We ran PBEsol on ordered In0.6Ga0.4As0.2Sb0.8 [R3m, No. 160] and found that its energy of formation is -0.07 eV per atom. When TaSiC2 [P63mc, No. 186] is calculated with PBE (remark: doubtful: it includes the strain energy of another functional's geometry), the energy of formation is 0.07 eV per atom. We ran PET-OMat-S (machine-learned potential) on GeSi3C3Sn [P3m1, No. 156] and found that its energy of formation is 0.37 eV per atom. When RuCoGeSi [P21] is calculated with SevenNet-l3i5 (machine-learned potential), the energy of formation is -0.42 eV per atom. We ran PBE on Cu2PBr [R3m] and found that its energy of formation is -0.02 eV per atom. When Y3Sb2P [Immm, No. 71] is calculated with PBEsol, the energy of formation is -1.31 eV per atom. We ran r2SCAN on Cs3La2LuS6 [C2/m, No. 12] and found that its energy of formation is -2.16 eV per atom. When Ge2BiSb3Te2Se6 [Cm, No. 8] is calculated with PBEsol, the energy of formation is -0.15 eV per atom. We ran r2SCAN+SOC on ordered Zr0.5Ti0.5Si [Pmn21, No. 31] (remark: doubtful: it includes the strain energy of another functional's geometry) and found that its energy of formation is -0.87 eV per atom. We ran MACE-MPA-0 (machine-learned potential) on NaLi3TiSe4 [P-43m, No. 215] and found that its energy of formation is -1.22 eV per atom. We ran PBE+D3 on a freestanding sheet of Sb2Se3 and found that its energy of formation is -0.15 eV per atom. We ran PBE on Co3Pd2 [I4/mmm, No. 139] (remark: doubtful: it includes the strain energy of another functional's geometry) and found that its energy of formation is 0.08 eV per atom. When LiCo3Fe3SiGe3 [R3m] is calculated with PBE, the energy of formation is -0.25 eV per atom. We ran r2SCAN+rVV10 on PbSnCl4 [Pmn21, No. 31] and found that its energy of formation is -1.34 eV per atom. When In3GaN3As [P3m1, No. 156] is calculated with PBEsol, the energy of formation is 0.09 eV per atom. When TiCr2Si6 [C222, No. 21] is calculated with rVV10 (remark: doubtful: it includes the strain energy of another functional's geometry), the energy of formation is -0.24 eV per atom. When PbAs2O6 [P-31m] is calculated with LDA (remark: doubtful: it includes the strain energy of another functional's geometry), the energy of formation is -1.52 eV per atom. When Ni2B [I4/mcm, No. 140] is calculated with SevenNet-0 (machine-learned potential), the energy of formation is -0.31 eV per atom. In the lab, it shows a formation enthalpy of -63.8 kJ/mol, or -0.22 eV/atom (tetragonal, 298 K). When ordered ZnSe0.2Te0.8 [R3m, No. 160] is calculated with WC (remark: doubtful: it includes the strain energy of another functional's geometry), the energy of formation is -0.31 eV per atom. We ran MACE-MPA-0 (machine-learned potential) on Sb2Te3 [Immm, No. 71] and found that its energy of formation is -0.03 eV per atom. Measurements on Sb2Te3 (rhombohedral, R-3m) find a formation enthalpy of -56.5 kJ/mol (298 K). We ran PBE+D3(BJ) on a freestanding sheet of 3R-MoS2 [R3m, No. 160] (number of layers: 1) and found that its energy of formation is -0.91 eV per atom. When ordered NbAs1.5P0.5 [C2/m, No. 12] is calculated with LDA (remark: doubtful: it includes the strain energy of another functional's geometry), the energy of formation is -0.62 eV per atom. When TaN [P-62m] is calculated with LDA, the energy of formation is -1.81 eV per atom. Experiment gives TaN (phase not stated) a formation enthalpy of -58.2 kcal/mol (298 K). When beta-Ga2Se3 [Cc] is calculated with PET-OMAD-S (machine-learned potential), the energy of formation is -0.56 eV per atom. When Ga2Se3 (cubic, F-43m) is measured, the formation enthalpy is -408.8 kJ/mol (298 K). When TaMoC2 [P-6m2, No. 187] is calculated with PBEsol, the energy of formation is -0.24 eV per atom. We ran PET-MAD-S 1.6 (machine-learned potential) on Pd2InAs [Pmn21, No. 31] and found that its energy of formation is -0.48 eV per atom. We ran LDA on SnPb3Si4C5Ge3 [Pm, No. 6] (remark: doubtful: it includes the strain energy of another functional's geometry) and found that its energy of formation is 0.69 eV per atom. When SrRuO3 [Cmcm, No. 63] is calculated with PBE, the energy of formation is -1.75 eV per atom. We ran PBE on Ti2CrN3 [I4/mmm, No. 139] and found that its energy of formation is -1.31 eV per atom. When TaMoN2 [P-3m1, No. 164] is calculated with PBE+rVV10L (remark: doubtful: it includes the strain energy of another functional's geometry), the energy of formation is -0.78 eV per atom. We ran PBE on LiSbSe2 [I41/amd, No. 141] (remark: doubtful: it includes the strain energy of another functional's geometry) and found that its energy of formation is -0.63 eV per atom. When ordered LiTa0.5Nb0.5O3 [Amm2, No. 38] is calculated with PBEsol, the energy of formation is -2.57 eV per atom.